{"formula": "the Σ3 (111)[1-10] symmetric tilt grain boundary in fluorite NiSi2", "case": "pulled along its normal at 0 K with the lateral lattice held, 30-site bicrystal 3.8 Å across at its narrowest with boundaries 16 Å apart", "xc": "r2SCAN", "remark": "not checked against measurements", "σ_ideal/σ_ideal,bulk − 1, bulk pulled the same way in its primitive cell [%]": -50.8}